Relaxed structures from a DFT study of the Ga vacancy at the Ga core of the 90° Shockley partial in GaSb (F-43m)

They can include metastable forms and reference structures, such as a clean host or a free molecule. Learned potentials proposed many of the starting structures, and made any amorphous part.

The defect in the dipole's cell (Ga287Sb288, charge -2, net moment 1 μB), relaxed in r2SCAN:
575
Lattice="21.2393 -21.3152 0.0118 23.7565 21.3152 -0.032 0 0 17.3492" pbc="T T T"
Sb 16.982 -14.644 0.013
Ga 19.493 -13.755 0.014
Sb 11.885 -11.108 0.023
Sb 19.447 -11.09 0.013
Ga 21.958 -10.211 0.008
Sb 29.409 -7.583 -0.002
Sb 21.978 -7.55 0.014
Ga 24.487 -6.663 0.006
Ga 31.896 -6.724 0.017
Ga 9.313 -6.612 0.014
Ga 16.965 -6.628 0.004
Sb 31.923 -4.087 0.006
Sb 39.194 -4.062 -0.002
Sb 9.258 -3.953 0.017
Sb 24.594 -4 0.008
Ga 4.18 -3.099 0.008
Ga 19.617 -3.101 0.004
Ga 27.105 -3.103 -0.004
Ga 8.839 0.43 0.034
Ga 38.844 0.397 -0.014
Sb 38.357 3.048 0.01
Sb 22.832 3.098 0.003
Sb 15.511 3.257 0.006
Ga 25.361 4 -0.001
Ga 40.852 4.009 -0.007
Ga 17.98 4.067 0.026
Sb 33.099 6.592 0.018
Sb 18.071 6.7 0.019
Sb 25.492 6.659 0.001
Ga 28.017 7.538 0.001
Ga 35.635 7.511 0.001
Ga 13.138 7.594 -0.005
Ga 20.551 7.576 0.007
Sb 13.13 10.214 -0.003
Sb 20.579 10.224 0.006
Sb 28.063 10.203 -0.002
Ga 15.615 11.07 0.03
Ga 23.066 11.117 -0.005
Ga 30.581 11.091 0.009
Sb 23.035 13.773 -0.01
Sb 30.567 13.761 -0.006
Ga 18.048 14.613 -0.006
Ga 25.529 14.664 -0.015
Sb 25.435 17.323 -0.024
Ga 20.401 18.194 -0.013
Ga 34.405 -3.268 0.143
Ga 33.077 3.897 0.059
Sb 15.584 13.703 0.064
Ga 14.904 0.705 0.406
Sb 34.874 -0.706 0.549
Ga 12.62 0.636 1.406
Sb 13.242 -3.888 2.039
Sb 11.88 3.16 2.034
Sb 28.211 -14.63 2.146
Ga 13.183 -6.563 2.117
Sb 37.519 -0.56 2.059
Sb 31.061 -0.498 2.122
Ga 26.241 0.452 2.1
Ga 42.572 0.464 2.124
Ga 7.07 4.046 2.093
Ga 14.289 4.144 2.148
Ga 9.434 7.598 2.105
Sb 21.667 17.297 2.146
Ga 24.138 18.199 2.137
Sb 23.85 20.862 2.104
Sb 18.411 -18.198 2.176
Ga 20.903 -17.303 2.169
Sb 20.771 -14.647 2.173
Ga 15.665 -13.797 2.184
Ga 23.267 -13.767 2.163
Sb 15.652 -11.106 2.173
Sb 23.208 -11.109 2.171
Sb 30.632 -11.091 2.152
Ga 33.128 -10.266 2.171
Ga 10.626 -10.169 2.193
Ga 18.177 -10.203 2.184
Ga 25.701 -10.221 2.165
Sb 25.71 -7.564 2.173
Sb 33.114 -7.644 2.169
Sb 10.641 -7.474 2.176
Sb 18.2 -7.528 2.19
Ga 20.73 -6.655 2.183
Ga 28.201 -6.676 2.165
Sb 5.475 -3.97 2.19
Sb 20.84 -3.99 2.188
Sb 28.286 -4.02 2.168
Ga 30.781 -3.157 2.179
Ga 37.998 -3.156 2.173
Ga 23.37 -3.099 2.174
Ga 7.985 -3.026 2.204
Ga 15.852 -3.05 2.168
Sb 23.681 -0.446 2.155
Ga 5.152 0.449 2.202
Ga 18.887 0.443 2.224
Sb 4.633 3.09 2.154
Sb 19.142 3.102 2.188
Sb 26.622 3.098 2.156
Ga 36.96 3.838 2.18
Ga 21.635 3.999 2.181
Ga 29.199 3.957 2.16
Sb 29.293 6.633 2.162
Sb 36.894 6.552 2.162
Sb 21.762 6.657 2.175
Sb 14.356 6.761 2.179
Ga 31.842 7.494 2.2
Ga 16.845 7.572 2.185
Ga 24.259 7.56 2.171
Sb 16.858 10.205 2.192
Sb 24.306 10.22 2.167
Sb 31.87 10.19 2.175
Ga 19.332 11.103 2.173
Ga 26.811 11.114 2.164
Sb 19.294 13.75 2.168
Sb 26.795 13.777 2.159
Ga 21.771 14.646 2.158
Ga 29.304 14.681 2.161
Ga 35.586 -6.776 2.266
Sb 35.568 -4.15 2.327
Sb 7.741 -0.356 2.317
Sb 16.404 -0.433 2.267
Sb 34.299 2.985 2.27
Ga 33.536 0.415 2.521
Sb 12.692 -0.396 3.902
Ga 12.094 -2.988 4.248
Ga 38.81 0.444 4.193
Ga 10.689 4.115 4.22
Sb 22.149 -18.209 4.343
Ga 24.626 -17.314 4.332
Sb 24.498 -14.663 4.338
Sb 16.991 -14.646 4.347
Ga 19.502 -13.757 4.344
Ga 26.976 -13.774 4.328
Sb 19.453 -11.094 4.348
Sb 26.915 -11.127 4.337
Ga 14.4 -10.171 4.342
Ga 21.963 -10.215 4.343
Ga 29.392 -10.246 4.324
Sb 21.98 -7.554 4.349
Sb 29.379 -7.615 4.335
Sb 14.415 -7.483 4.322
Ga 31.877 -6.833 4.334
Ga 24.486 -6.665 4.343
Sb 31.881 -4.22 4.324
Sb 24.587 -4.005 4.343
Sb 39.222 -4.042 4.341
Sb 9.423 -3.799 4.343
Ga 4.124 -3.123 4.337
Ga 27.093 -3.112 4.335
Sb 3.785 -0.462 4.293
Sb 27.346 -0.456 4.319
Sb 41.365 -0.456 4.286
Ga 29.844 0.435 4.255
Ga 1.279 0.453 4.305
Sb 15.436 3.101 4.293
Sb 22.857 3.101 4.346
Sb 38.358 3.083 4.336
Sb 8.222 3.23 4.307
Ga 17.917 3.984 4.349
Ga 25.384 4 4.331
Ga 40.868 4.008 4.313
Sb 18.034 6.64 4.349
Sb 10.665 6.744 4.262
Sb 25.512 6.666 4.332
Ga 20.521 7.535 4.34
Ga 35.635 7.496 4.335
Ga 13.136 7.608 4.343
Ga 28.037 7.555 4.326
Sb 13.124 10.232 4.346
Sb 20.559 10.189 4.336
Sb 28.089 10.229 4.326
Ga 23.046 11.093 4.335
Ga 30.613 11.136 4.333
Sb 23.014 13.749 4.329
Sb 30.626 13.824 4.322
Ga 18.058 14.626 4.342
Ga 25.504 14.64 4.322
Sb 25.394 17.295 4.313
Ga 20.431 18.203 4.317
Sb 11.886 -11.12 4.354
Ga 16.955 -6.61 4.369
Ga 9.395 -6.507 4.351
Sb 17.041 -3.938 4.386
Ga 19.609 -3.089 4.367
Sb 19.966 -0.442 4.449
Ga 15.162 0.427 4.421
Ga 22.51 0.45 4.377
Sb 30.427 3.051 4.355
Ga 33.064 3.874 4.444
Sb 33.096 6.575 4.397
Ga 15.622 11.053 4.366
Sb 15.606 13.681 4.393
Ga 34.301 -3.283 4.498
Ga 8.816 0.658 4.602
Sb 33.836 -0.688 4.989
Ga 11.07 0.653 5.66
Sb 31.178 -0.654 6.256
Sb 37.736 -0.481 6.413
Sb 11.822 3.136 6.371
Ga 9.438 7.582 6.447
Sb 18.393 -18.203 6.523
Ga 20.89 -17.308 6.521
Sb 20.761 -14.651 6.52
Sb 28.203 -14.621 6.515
Ga 23.259 -13.772 6.515
Ga 15.717 -13.744 6.518
Sb 15.679 -11.072 6.512
Sb 23.2 -11.113 6.517
Sb 30.636 -11.097 6.491
Ga 10.627 -10.181 6.52
Ga 18.2 -10.192 6.521
Ga 25.693 -10.229 6.511
Ga 33.122 -10.238 6.522
Sb 25.699 -7.576 6.515
Sb 33.114 -7.612 6.526
Sb 10.637 -7.488 6.516
Sb 18.221 -7.527 6.528
Ga 20.746 -6.655 6.523
Ga 28.192 -6.707 6.509
Ga 13.17 -6.561 6.506
Sb 28.253 -4.062 6.508
Sb 5.432 -4.016 6.497
Sb 20.854 -3.995 6.531
Sb 13.212 -3.873 6.508
Ga 30.744 -3.249 6.471
Ga 7.928 -3.067 6.479
Ga 23.382 -3.104 6.519
Ga 37.98 -3.147 6.499
Sb 7.338 -0.45 6.499
Ga 4.867 0.442 6.507
Ga 26.21 0.471 6.512
Ga 42.579 0.463 6.453
Sb 4.61 3.105 6.495
Sb 19.111 3.088 6.525
Sb 26.602 3.113 6.513
Ga 14.303 4.002 6.476
Ga 21.621 3.983 6.512
Ga 29.161 3.995 6.496
Ga 37.063 3.985 6.521
Ga 7.056 4.059 6.502
Sb 21.75 6.645 6.509
Sb 14.331 6.655 6.491
Sb 29.277 6.659 6.505
Sb 36.962 6.652 6.504
Ga 16.814 7.529 6.516
Ga 24.253 7.541 6.501
Ga 31.82 7.53 6.531
Sb 16.842 10.173 6.531
Sb 24.297 10.201 6.501
Sb 31.861 10.211 6.509
Ga 19.323 11.068 6.504
Ga 26.804 11.088 6.496
Sb 19.298 13.715 6.496
Sb 26.775 13.749 6.489
Ga 21.767 14.64 6.499
Ga 29.281 14.641 6.483
Sb 21.667 17.296 6.491
Ga 24.139 18.2 6.485
Sb 23.868 20.867 6.471
Ga 35.602 -6.783 6.569
Sb 35.578 -4.154 6.616
Ga 15.799 -3.006 6.577
Sb 23.694 -0.452 6.551
Ga 18.644 0.448 6.609
Sb 34.537 3.053 6.613
Sb 16.046 -0.347 6.776
Ga 35.286 0.48 6.87
Sb 11.037 -0.427 8.13
Ga 30.107 0.442 8.526
Ga 11.707 -3.002 8.568
Sb 27.517 -0.458 8.603
Sb 41.417 -0.461 8.635
Ga 8.575 0.401 8.639
Ga 38.921 0.427 8.569
Sb 8.285 3.083 8.628
Sb 30.469 3.083 8.633
Ga 10.694 4.087 8.557
Sb 10.651 6.713 8.613
Sb 22.157 -18.21 8.694
Ga 24.639 -17.317 8.69
Sb 24.514 -14.66 8.685
Sb 16.987 -14.642 8.692
Ga 19.498 -13.753 8.692
Ga 26.988 -13.745 8.69
Sb 11.885 -11.105 8.695
Sb 19.45 -11.089 8.694
Sb 26.936 -11.096 8.684
Ga 14.404 -10.18 8.685
Ga 21.961 -10.21 8.688
Ga 29.426 -10.219 8.67
Sb 29.432 -7.569 8.677
Sb 14.428 -7.496 8.672
Sb 21.981 -7.549 8.695
Ga 24.49 -6.662 8.686
Ga 31.92 -6.694 8.688
Ga 9.304 -6.641 8.681
Ga 16.967 -6.627 8.701
Sb 39.213 -4.089 8.65
Sb 9.216 -3.981 8.666
Sb 17.062 -3.961 8.717
Sb 24.597 -4 8.689
Sb 31.967 -4.044 8.679
Ga 4.151 -3.122 8.679
Ga 19.615 -3.101 8.705
Ga 27.108 -3.1 8.672
Sb 3.807 -0.461 8.738
Ga 1.278 0.447 8.712
Ga 22.443 0.45 8.703
Sb 22.825 3.095 8.692
Sb 38.367 3.058 8.683
Sb 15.494 3.215 8.691
Ga 33.082 3.898 8.723
Ga 17.97 4.044 8.691
Ga 25.357 3.999 8.681
Ga 40.866 4.013 8.67
Sb 33.101 6.593 8.687
Sb 18.055 6.681 8.687
Sb 25.489 6.657 8.678
Ga 28.015 7.534 8.677
Ga 35.635 7.516 8.667
Ga 13.133 7.563 8.65
Ga 20.538 7.561 8.678
Sb 13.125 10.191 8.658
Sb 20.567 10.21 8.679
Sb 28.059 10.198 8.672
Ga 15.61 11.054 8.698
Ga 23.056 11.101 8.67
Ga 30.579 11.082 8.68
Sb 15.586 13.69 8.731
Sb 30.554 13.75 8.661
Sb 23.022 13.757 8.668
Ga 18.057 14.586 8.66
Ga 25.515 14.645 8.661
Sb 25.412 17.302 8.653
Ga 20.414 18.186 8.659
Ga 34.473 -3.256 8.832
Sb 19.904 -0.448 8.753
Ga 14.85 0.664 9.027
Sb 35.004 -0.676 9.306
Ga 12.542 0.645 9.994
Sb 37.62 -0.647 10.607
Sb 11.883 3.176 10.703
Sb 28.23 -14.669 10.84
Sb 30.641 -11.124 10.834
Ga 33.13 -10.28 10.837
Sb 33.114 -7.656 10.837
Sb 10.633 -7.481 10.848
Ga 28.21 -6.674 10.839
Ga 13.153 -6.502 10.802
Sb 28.298 -4.017 10.837
Sb 13.161 -3.795 10.755
Ga 38.007 -3.261 10.84
Sb 31.085 -0.493 10.776
Sb 23.689 -0.449 10.848
Ga 26.248 0.453 10.78
Ga 42.54 0.465 10.83
Sb 4.657 3.092 10.846
Sb 26.623 3.098 10.834
Ga 36.944 3.851 10.841
Ga 7.125 3.994 10.818
Ga 29.202 3.954 10.834
Ga 14.289 4.166 10.817
Sb 29.292 6.63 10.836
Sb 36.891 6.562 10.832
Sb 14.348 6.774 10.847
Ga 24.245 7.549 10.846
Ga 9.455 7.554 10.81
Sb 24.295 10.209 10.844
Sb 31.867 10.188 10.847
Ga 19.33 11.097 10.849
Ga 26.801 11.098 10.839
Sb 19.291 13.743 10.847
Sb 26.78 13.76 10.834
Ga 21.767 14.64 10.838
Ga 29.289 14.652 10.834
Sb 21.661 17.292 10.83
Ga 24.134 18.192 10.824
Sb 23.813 20.853 10.835
Sb 18.41 -18.197 10.861
Ga 20.903 -17.301 10.86
Sb 20.77 -14.646 10.856
Ga 15.664 -13.797 10.859
Ga 23.266 -13.765 10.851
Sb 15.652 -11.106 10.856
Sb 23.212 -11.108 10.851
Ga 10.625 -10.175 10.864
Ga 18.176 -10.205 10.864
Ga 25.704 -10.217 10.853
Sb 25.718 -7.561 10.851
Sb 18.202 -7.53 10.878
Ga 35.591 -6.812 10.94
Ga 20.731 -6.658 10.865
Sb 5.443 -4.002 10.855
Sb 20.839 -3.994 10.878
Ga 30.794 -3.15 10.851
Ga 7.952 -3.09 10.869
Ga 23.369 -3.1 10.854
Ga 15.787 -3.011 10.863
Sb 7.665 -0.428 10.948
Ga 5.087 0.444 10.894
Sb 34.289 3.002 10.947
Sb 19.098 3.095 10.877
Ga 21.605 3.989 10.862
Sb 21.743 6.649 10.852
Ga 31.841 7.494 10.87
Ga 16.843 7.569 10.855
Sb 16.856 10.201 10.863
Sb 35.563 -4.184 11.022
Ga 18.721 0.448 10.957
Sb 16.166 -0.378 11.062
Ga 33.551 0.429 11.213
Sb 11.982 -0.202 12.538
Sb 41.242 -0.462 12.934
Ga 29.874 0.428 12.926
Ga 38.657 0.442 12.916
Sb 22.165 -18.209 13.024
Ga 24.648 -17.318 13.019
Sb 16.979 -14.655 13.022
Sb 24.509 -14.668 13.017
Ga 19.493 -13.765 13.021
Ga 26.995 -13.795 13.014
Sb 11.882 -11.115 13.03
Sb 19.45 -11.102 13.023
Sb 26.923 -11.143 13.013
Ga 29.4 -10.258 12.999
Ga 14.39 -10.151 13.011
Ga 21.961 -10.221 13.019
Sb 21.984 -7.561 13.022
Sb 29.381 -7.625 13.006
Sb 14.396 -7.454 12.992
Ga 31.88 -6.845 13.006
Ga 24.488 -6.665 13.016
Ga 9.369 -6.561 13.024
Ga 16.942 -6.595 13.042
Sb 31.876 -4.23 12.996
Sb 39.211 -4.055 13.044
Sb 24.595 -4.008 13.013
Sb 9.354 -3.873 13.016
Ga 4.138 -3.133 13.024
Ga 19.578 -3.085 13.041
Ga 27.099 -3.111 13.002
Ga 11.914 -2.875 12.95
Sb 3.812 -0.472 13.016
Sb 27.372 -0.457 12.983
Ga 22.477 0.449 13.046
Ga 1.29 0.452 13.012
Ga 9.126 0.539 13.01
Sb 8.39 3.133 12.982
Sb 22.842 3.097 13.02
Sb 30.431 3.051 13.03
Sb 38.328 3.091 12.999
Sb 15.352 3.17 13.017
Ga 10.852 4.043 13.035
Ga 17.87 3.983 13.034
Ga 25.374 3.994 13.005
Ga 40.855 3.998 12.987
Sb 18.017 6.643 13.028
Sb 10.702 6.686 12.962
Sb 25.503 6.659 13.007
Ga 20.507 7.534 13.018
Ga 28.029 7.544 13.001
Ga 35.632 7.5 13.011
Ga 13.143 7.618 13.026
Sb 13.125 10.237 13.017
Sb 20.554 10.19 13.015
Sb 28.079 10.216 13.002
Ga 15.626 11.043 13.043
Ga 23.042 11.092 13.012
Ga 30.602 11.116 13.009
Sb 23.013 13.75 13.009
Sb 30.604 13.798 12.998
Ga 18.054 14.613 13.025
Ga 25.506 14.638 13.002
Sb 25.401 17.294 12.994
Ga 20.411 18.202 12.994
Sb 17.002 -3.922 13.063
Sb 19.912 -0.435 13.125
Ga 33.056 3.893 13.123
Sb 33.091 6.587 13.07
Sb 15.605 13.667 13.075
Ga 34.292 -3.289 13.182
Ga 14.694 0.552 13.152
Sb 33.795 -0.695 13.649
Sb 31.165 -0.674 14.947
Ga 30.731 -3.271 15.145
Sb 7.686 -0.396 15.131
Ga 5.114 0.447 15.117
Ga 42.495 0.452 15.123
Sb 11.894 2.878 15.147
Ga 9.464 7.568 15.125
Sb 23.821 20.868 15.137
Sb 18.38 -18.206 15.193
Ga 20.883 -17.316 15.188
Sb 20.755 -14.658 15.192
Sb 28.244 -14.677 15.173
Ga 23.255 -13.78 15.186
Ga 15.709 -13.745 15.189
Sb 15.674 -11.072 15.173
Sb 23.198 -11.121 15.189
Sb 30.641 -11.111 15.164
Ga 10.624 -10.178 15.201
Ga 18.195 -10.194 15.189
Ga 25.69 -10.234 15.176
Ga 33.123 -10.245 15.199
Sb 25.696 -7.581 15.184
Sb 33.106 -7.622 15.204
Sb 10.632 -7.485 15.197
Sb 18.219 -7.531 15.187
Ga 35.594 -6.793 15.246
Ga 20.745 -6.658 15.188
Ga 28.187 -6.714 15.177
Ga 13.148 -6.506 15.164
Sb 28.241 -4.069 15.177
Sb 5.465 -3.993 15.185
Sb 20.854 -4 15.186
Sb 13.127 -3.813 15.185
Ga 7.974 -3.059 15.177
Ga 23.383 -3.106 15.183
Ga 37.947 -3.146 15.193
Ga 15.718 -2.979 15.233
Sb 23.713 -0.456 15.194
Sb 37.645 -0.486 15.151
Ga 26.229 0.468 15.17
Sb 4.671 3.092 15.156
Sb 19.086 3.093 15.198
Sb 26.604 3.111 15.181
Ga 7.145 3.979 15.171
Ga 21.604 3.982 15.182
Ga 29.162 3.993 15.17
Ga 37.046 3.981 15.207
Ga 14.2 4.081 15.206
Sb 21.745 6.647 15.183
Sb 36.956 6.65 15.179
Sb 14.343 6.71 15.187
Sb 29.277 6.657 15.179
Ga 24.251 7.543 15.176
Ga 31.818 7.532 15.212
Ga 16.826 7.552 15.203
Sb 16.852 10.19 15.214
Sb 24.301 10.206 15.176
Sb 31.859 10.212 15.188
Ga 19.329 11.085 15.185
Ga 26.808 11.096 15.172
Sb 19.298 13.731 15.184
Sb 26.789 13.761 15.166
Ga 21.767 14.654 15.174
Ga 29.299 14.658 15.166
Sb 21.664 17.311 15.168
Ga 24.141 18.207 15.161
Sb 35.555 -4.169 15.3
Ga 18.536 0.462 15.25
Sb 34.516 3.068 15.285
Sb 15.884 -0.307 15.41
Ga 35.173 0.483 15.551
Sb 11.288 -0.336 16.736
Ga 30.106 0.44 17.213
Ga 10.782 4.102 17.18
Sb 22.164 -18.215 17.347
Ga 24.647 -17.331 17.336
Sb 24.518 -14.672 17.345
Ga 26.992 -13.76 17.323
Sb 26.93 -11.111 17.341
Ga 14.404 -10.183 17.344
Ga 29.412 -10.224 17.33
Sb 14.428 -7.502 17.309
Sb 17.062 -3.963 17.337
Ga 11.726 -2.886 17.339
Sb 27.517 -0.46 17.277
Sb 41.361 -0.461 17.322
Sb 3.929 -0.431 17.34
Sb 19.932 -0.449 17.336
Ga 1.347 0.447 17.329
Ga 22.464 0.451 17.33
Sb 8.358 3.098 17.339
Sb 30.466 3.082 17.31
Sb 10.669 6.723 17.302
